Calculated properties

ωB97M-V//ωB97X-D3(BJ) run on Cl⁻ formation from gas-phase WSCl4⁻ by neutral loss of WSCl3 (remark: not checked against measurements) finished: E_diss at 0 K = 2.79 eV
ωB97M-V//ωB97X-D3(BJ) run on CaH⁺ → Ca⁺ + H in the gas phase (remark: not checked against measurements) finished: E_diss at 0 K = 2.28 eV
ωB97M-V//ωB97X-D3(BJ) run on gas-phase dissociation SiMe(OSiH3)⁺ → SiMe⁺ + SiH3O (remark: not checked against measurements) finished: E_diss at 0 K = 4.29 eV
ωB97M-V//ωB97X-D3(BJ) run on the gas-phase dissociation SnH3(tBu)⁺ → SnH2(tBu) + H⁺ (remark: not checked against measurements) finished: E_diss at 0 K = 8.45 eV
ωB97M-V//ωB97X-D3(BJ) run on the gas-phase dissociation ZnHMe⁺ → ZnH⁺ + CH3 (remark: not checked against measurements) finished: E_diss at 0 K = 1.47 eV
ωB97M-V//ωB97X-D3(BJ) run on gas-phase elimination of atomic fluorine from ReF6⁺ yielding ReF5⁺ (remark: not checked against measurements) finished: E_diss at 0 K = 3.04 eV
ωB97M-V//ωB97X-D3(BJ) run on S⁻ formation from gas-phase WS3⁻ by neutral loss of WS2 (remark: not checked against measurements; a ground state's spin is unsure) finished: E_diss at 0 K = 6.28 eV
ωB97M-V//ωB97X-D3(BJ) run on gas-phase dissociation AlMe(OAc)⁻ → AlMe + OAc⁻ (remark: not checked against measurements) finished: E_diss at 0 K = 1.85 eV